Q: What does r²SCAN give for an O atom (bonded to 2 Ga and 1 Zn; 3.32 Å from the defect) at an O vacancy holding one H (charge -1; as H on metal; the missing O was bonded to 2 In and 1 Ga; nearest metals In at 1.9 Å, In at 2.5 Å, Ga at 3.1 Å, Ga at 3.7 Å and Ga at 3.8 Å) in am-InGaZnO4 (remark: not checked against measurements; a learned potential made the glass; it may ionize in a larger cell; metals trap two of the electrons, and in HSE06 such forms are almost never as stable as charge +1; without the cell's charged background, about 0.2 eV higher per unit of positive charge; with the core hole its sign may differ)?
A: The initial-state O 1s binding-energy shift (relative to its element's mean in the defect-free film) is -0.22 eV and the initial-state O 1s binding-energy shift (relative to the same atom without the defect) is 0.01 eV.

Task: estimate the PBE0-D3(BJ) on r2SCAN+rVV10 geometries result for one Cl2 molecule in densified amorphous SiO2 (at one cell's bottleneck, in a ring of 9 Si and 9 O atoms, centred 1.81 Å from the nearest atom of the undisturbed glass, closest contact Cl to O 2.54 Å) (remark: not checked against measurements; the glass is a bond-switching model; for the intact gas, which may also react with the glass).
Answer: barrier to permeation (highest point of the easiest path through the glass, relative to the free gas) 3.30 eV and barrier to diffusion (highest point of the easiest path through the glass, relative to the lowest site) 2.99 eV